DFT results

compound & symmetry & theory & remark & enthalpy of formation [eV per atom] \\
\hline
Sr2Rh4CuSb3 & P-4m2 & HSE06 hybrid DFT & doubtful: it includes the strain energy of another functional's geometry & -0.77 \\
monoclinic Ge$_{3}$STe$_{2}$ & Cm & r2SCAN+rVV10 & - & -0.10 \\